Calculated properties

Formula  Case  Functional  Remark  Result
free-standing (011) slab of monoclinic (P21/c) HfO2 with 8 cation layers  with 5 H2O taken up on each face per 37 Å² cell  r²SCAN+rVV10  this method missed its lab check  surface energy (mean of both faces, relative to the crystal and free H2O at 0 K) -0.81 J/m²; energy change from the bare film (per H2O taken up, negative if favorable) -1.302 eV
free-standing (011) slab of monoclinic (P21/c) ZrO2 with 8 cation layers  with 1 × (O replaced by 2 Cl) on each face per 38 Å² cell  PBEsol on r²SCAN+rVV10 geometries  not checked against measurements  surface energy (mean of both faces, relative to the crystal and free HCl and H2O at 0 K) 0.45 J/m²; energy relative to the bulk monoclinic (P21/c) phase and free HCl and H2O at 0 K 132.8 meV per cation; energy change from the bare film (per O replaced by 2 Cl, taking up HCl and giving off H2O, negative if favorable) -2.466 eV; magnitude of the difference between its faces' vacuum levels 0.00 eV
Pca2_1 Hf0.5Zr0.5O2 (010) slab in vacuum (6 cation layers)  polar axis c, Hf and Zr in alternate planes, 1×2 cell, bare  PBEsol on r²SCAN+rVV10 geometries  not checked against measurements; it may have no barrier to the lower form; only metastable  surface energy (mean of both faces) 1.80 J/m²; energy relative to the bulk monoclinic (P21/c) phase 553.9 meV per cation; magnitude of the difference between its faces' vacuum levels 0.00 eV